DFT results

Compound & Space group & Theory & Result \\
\hline
Ca2Nb2O7 & C2/m & r2SCAN & mean atoms-in-molecules (AIM) charge on Ca 1.63 e; mean atoms-in-molecules (AIM) charge on Nb 2.77 e; mean atoms-in-molecules (AIM) charge on O -1.26 e \\
TiTaSe4 & P2/m, No. 10 & r²SCAN+rVV10 & mean atoms-in-molecules (AIM) charge on Ti 1.66 e; mean atoms-in-molecules (AIM) charge on Ta 1.81 e; mean atoms-in-molecules (AIM) charge on Se -0.87 e \\